Simulation summary

HSE predicts that tetragonal Nb₅CuO₆ (#123) (large pair separation) has a density of states N(E) averaged over approximately E_F ± 0.4 eV of 0.198 states/eV per atom. GGA-PBEsol predicts that Ge(C) in monoclinic Hf₄SiC₂ (#11) (1/8 substitution) has a density of states N(E) averaged over approximately E_F ± 0.4 eV of 0.416 states/eV per atom. GGA-PBEsol gives monoclinic Zr₇SnNb₂C₄N₆ (#8) (middle dopant–dopant configuration) a density of states N(E) averaged over approximately E_F ± 0.4 eV of 0.279 states/eV per atom. BEEF-vdW predicts that tetragonal TaNb₄Ge₃ (#140) has a density of states N(E) averaged over approximately E_F ± 0.4 eV of 0.554 states/eV per atom. GGA-PBEsol predicts that Cu substituting for Sn (site 1 of 2) in CdSn3Te4 (P4/mmm) (1 in 12) has a density of states N(E) averaged over approximately E_F ± 0.4 eV of 0.294 states/eV per atom. r²SCAN predicts that Zr2TiNbN4 (P4mm) has a density of states N(E) averaged over approximately E_F ± 0.4 eV of 0.369 states/eV per atom. HSE03 gives rock-salt InP (Fm-3m) a density of states N(E) averaged over approximately E_F ± 0.4 eV of 0.425 states/eV per atom. HSE predicts that Hg(In) (site 3 of 3) in tetragonal Ba₂AuIn₄Ge₃ (#115) (12.5% Hg-doped) has a density of states N(E) averaged over approximately E_F ± 0.4 eV of 0.324 states/eV per atom. GGA-PBEsol gives Hf(Sc) in cubic CaMgScIn (#216) (1/8 substitution) a density of states N(E) averaged over approximately E_F ± 0.4 eV of 0.699 states/eV per atom. r2SCAN+rVV10 gives Ge(Si) in monoclinic Y₂Cr₂CSi₂ (#12) (1/8 substitution) a density of states N(E) averaged over approximately E_F ± 0.4 eV of 0.455 states/eV per atom. GGA-PBEsol gives In(Mg) (next to 2 Ag, 6 Au and 6 Mg) in monoclinic Mg₃Au₂Ag₂ (#12) (1/12 substitution) a density of states N(E) averaged over approximately E_F ± 0.4 eV of 0.276 states/eV per atom. OFR2 gives tetragonal HfRuGa₅ (#123) a density of states N(E) averaged over approximately E_F ± 0.4 eV of 0.357 states/eV per atom. GGA-PBEsol predicts that neutral Mo(Hf) (8-fold site) in tetragonal Hf₄MoPd₃ (#123) (supercell size: 32 atoms) has a density of states N(E) averaged over approximately E_F ± 0.4 eV of 0.861 states/eV per atom. rev-vdW-DF2 gives Bi(Sb) in trigonal Ca₂Au₂PSb (#156) (1/9 substitution) (remark: doubtful) a density of states N(E) averaged over approximately E_F ± 0.4 eV of 0.271 states/eV per atom. AM05 gives neutral Cᵢ in monoclinic Sn₂Ge₃C (#8) (supercell size: 30 atoms) a density of states N(E) averaged over approximately E_F ± 0.4 eV of 0.186 states/eV per atom. SCAN+rVV10 gives Sr(La) (6-fold site) in tetragonal La₃Al₂ (#127) (1/18 substitution) a density of states N(E) averaged over approximately E_F ± 0.4 eV of 1.113 states/eV per atom. HSE06+D3(BJ) gives neutral Taᵢ in trigonal TaPt₂SSe₅ (#156) (supercell size: 36 atoms) a density of states N(E) averaged over approximately E_F ± 0.4 eV of 0.273 states/eV per atom. r2SCAN+SOC predicts that neutral Au(Rh) (11-fold site) in rhombohedral Ti₃Rh₄Au (#166) (supercell size: 32 atoms) has a density of states N(E) averaged over approximately E_F ± 0.4 eV of 0.734 states/eV per atom. r²SCAN gives neutral V(Sn) in tetragonal Pd₉AgSn₂ (#123) (supercell size: 24 atoms) a density of states N(E) averaged over approximately E_F ± 0.4 eV of 0.845 states/eV per atom. N12 gives Hf substituting for Ca in CaAgCu4 (F-43m) (1 in 4) a density of states N(E) averaged over approximately E_F ± 0.4 eV of 0.449 states/eV per atom. GGA-PBEsol predicts that neutral V(Zr) (9-fold site) in monoclinic ZrRuSi (#9) (supercell size: 36 atoms) has a density of states N(E) averaged over approximately E_F ± 0.4 eV of 0.428 states/eV per atom. MS2 gives neutral Cᵢ in trigonal Nb₆C₅N (#162) (supercell size: 36 atoms) a density of states N(E) averaged over approximately E_F ± 0.4 eV of 0.390 states/eV per atom. GGA-PBEsol gives Bi(As) in trigonal molybdenum monoarsenide (#156) (1/18 substitution) a density of states N(E) averaged over approximately E_F ± 0.4 eV of 0.485 states/eV per atom. Measurements on Bi2CuO4 (P4/ncc) find an ordered moment of 0.63 μB (for Cu, very low temperature). r²SCAN gives tetragonal bismuth cuprate (#130) (remark: not the ground state) a density of states N(E) averaged over approximately E_F ± 0.4 eV of 0.025 states/eV per atom, a spin polarisation near the Fermi level of 71.33 % and a largest on-site spin moment of 0.632 μ_B.